{"formula": "CsBe2UF8", "sg": "R32", "xc": "r2SCAN+U shifted to the HSE06 gap", "onset of direct absorption at 1 per μm [eV]": 3.54, "computed onset above band gap [eV]": 0.27, "onset of direct absorption at 10 per μm [eV]": 4.53, "direct absorption at 589 nm [per μm]": 0.00, "efficiency of an ideal solar cell 0.5 μm thick by direct absorption [%]": 0.4}
{"formula": "Sr8Ga2Sn", "sg": "C2/m", "case": "119Sn Mössbauer spectroscopy", "xc": "DFT (r2SCAN)", "isomer shift against CaSnO3 or SnO2 (Sn) [mm/s]": 1.98, "quadrupole splitting (Sn) [mm/s]": -0.63, "field gradient Vzz (Sn) [×10²¹ V/m²]": 7.63, "field gradient's asymmetry (Sn)": 0.03}